Simulation summary

Within r²SCAN, the (10-12) face of AcPtSb in P6<sub>3</sub>/mmc, #194 is found to have a workfunction of 3.53 eV. The (001) face of PrCr<sub>2</sub>Si<sub>2</sub>C in P4/mmm, #123 was studied in GGA-PBEsol, where its workfunction equals 2.61 eV. The (0001) surface of C40 VSi2 in P6422 was studied in GGA-PBEsol, where its workfunction equals 4.21 eV. In experiments on VSi2 (P6222), the work function is 3.2 eV (298 K). Within r²SCAN, the (11-20) surface of Ag2PdO3 in R3c is found to have a workfunction of 5.62 eV. Within r²SCAN, the (0001) surface of Tc2N in P63/mmc is found to have a workfunction of 5.75 eV. Within r²SCAN, the (221) face of Cu<sub>3</sub>Ga in Pm-3m, #221 is found to have a workfunction of 4.62 eV. Within GGA-PBEsol, the (112) surface of LuNiZnGe2 in I-4m2 (no spin) is found to have a workfunction of 4.41 eV. Within r²SCAN, the (001) face of PdPtSe<sub>2</sub> in P4<sub>2</sub>/m, #84 is found to have a workfunction of 5.14 eV. Within GGA-PBEsol, the (10-12) face of Ti<sub>2</sub>NbC<sub>2</sub>N in P6<sub>3</sub>/mmc, #194 is found to have a workfunction of 3.37 eV. The (130) face of V<sub>3</sub>N in C222<sub>1</sub>, #20 was studied in r²SCAN, where its workfunction equals 3.61 eV. Within r²SCAN, the (201) face of WTc in P4<sub>2</sub>/mmc, #131 is found to have a workfunction of 4.50 eV. The (101) surface of NdCrB4 in Pbam was studied in r²SCAN, where its workfunction equals 3.69 eV. The (110) face of IrV<sub>2</sub>O<sub>6</sub> in P4<sub>2</sub>/mnm, #136 was studied in r²SCAN, where its workfunction equals 6.01 eV. Within r²SCAN, the (110) face of ErNbRu<sub>2</sub> in Fm-3m, #225 is found to have a workfunction of 3.87 eV. The (111) face of Mg<sub>2</sub>Hg in P4/nmm, #129 was studied in r²SCAN, where its workfunction equals 3.83 eV. The (100) face of Ta<sub>2</sub>As in Pnnm, #58 was studied in r2SCAN+rVV10, where its workfunction equals 4.39 eV. The (111) face of Cr<sub>3</sub>SiB<sub>4</sub> in Pmmm, #47 was studied in r²SCAN, where its workfunction equals 4.89 eV. Within r²SCAN, the (101) surface of Sc3C4 in P4/mnc is found to have a workfunction of 2.40 eV. The (110) face of Mg<sub>6</sub>Au<sub>3</sub>Sn in P4/mmm, #123 was studied in GGA-PBEsol, where its workfunction equals 4.04 eV. The (10-17) face of W<sub>6</sub>Mo in R-3m, #166 was studied in r2SCAN+D4, where its workfunction equals 4.80 eV. The (110) surface of TaW2GeSi5 in I4mm was studied in r²SCAN, where its workfunction equals 4.27 eV. Within r²SCAN, the (113) face of Li<sub>2</sub>PdSi in P4<sub>2</sub>/mmc, #131 is found to have a workfunction of 3.20 eV. The (112) surface of Nb2FeOsSb2 in P-4m2 (no spin) was studied in r²SCAN, where its workfunction equals 4.16 eV. Within GGA-PBEsol, the (0001) surface of Zr3N2 in R-3m is found to have a workfunction of 4.51 eV. Within r²SCAN, the (0001) face of corundum-type vanadium trioxide in R-3c, #167 is found to have a workfunction of 3.39 eV. In experiments on V2O3 (R-3c), the work function is 4.9 eV (average for clean surface). The (11-20) surface of LiCo2Ga3 in P-3m1 was studied in r²SCAN, where its workfunction equals 3.63 eV. The (130) face of Hf<sub>3</sub>C<sub>2</sub>N in Immm, #71 was studied in r²SCAN, where its workfunction equals 3.02 eV. Within r²SCAN, the (0001) face of BaPt<sub>3</sub> in R-3m, #166 is found to have a workfunction of 1.55 eV. The (201) face of CaAuGa in Pnma, #62 was studied in r²SCAN, where its workfunction equals 3.31 eV. The (111) face of Ta<sub>5</sub>Mo<sub>4</sub>B<sub>2</sub> in Cmmm, #65 was studied in r²SCAN, where its workfunction equals 4.60 eV. Within r²SCAN, the (12-32) face of CoAlSi<sub>6</sub> in R-3, #148 (NM calculation) is found to have a workfunction of 4.61 eV. The (11-20) face of Ir<sub>2</sub>Sb<sub>3</sub> in P6<sub>3</sub>/mmc, #194 was studied in GGA-PBEsol, where its workfunction equals 4.69 eV.